First-principles data

hydrolysis of B-N in B(NH2)(OH)-NHB(NH2)2 (boron nitride cluster model) by H2O, H3PO4-assisted, in aqueous solution, 3 added explicit waters, c(etchant) = 1 mol/L, along the associative path by r2SCAN-D4/SMD//B3LYP-D4 (remark: this method missed its lab check; in ωB97M-V/SMD it lies below a neighboring minimum, so is no barrier from that side) → Gibbs energy of the second transition state relative to the separated reactants (H transfer, 25 °C) -19.8 kJ/mol
cubic niobium metal (Nb) (Im-3m), Cl trapped at a vacancy, vacancies in thermal equilibrium, Cl2 partial pressure of 1 bar, neglecting compound formation by r2SCAN+rVV10 on rescaled r2SCAN geometries (remark: not checked against measurements) → log10 of the solubility in Cl atoms per host atom (100 °C) -14.3, log10 of the solubility in Cl atoms per host atom (400 °C) -9.5, log10 of the solubility in Cl atoms per host atom (800 °C) -7.1
HZO (HfZrO4) (Pc), H_{i}–Al_{Zr} complex, net spin moment: 1 μB for charge +1, 0 μB for charge 0 by HISS (remark: the same atoms are lower as another defect; the host also self-traps holes; such values missed their lab check) → vertical photoionization energy (hole release from charge +1) 2.59 eV
SiO2/4H-SiC (polar faces), Si atom (bonded to 3 C at 2.13 to 2.18 Å and 3 Si at 2.49 to 2.56 Å; 1.2 Å from the defect's centre; 3.4 Å into the 4H-SiC from the interface at the Si face (0001) of 4H-SiC) at a C vacancy (charge -2; 3.8 Å into the 4H-SiC from the interface at the Si face (0001) of 4H-SiC) in a stack by PBEsol ΔSCF on HSE06 geometries (remark: atoms' shifts narrowly missed their lab check; one small model of the interface; the frozen core made Si's shifts 12% too large in test molecules) → core-level Si 2p binding-energy shift (relative to the mean line inside the 4H-SiC without the defect) -1.20 eV, initial-state part of the Si 2p shift (relative to the mean line inside the 4H-SiC without the defect) -0.71 eV, final-state (screening) part of the Si 2p shift (relative to the mean line inside the 4H-SiC without the defect) -0.49 eV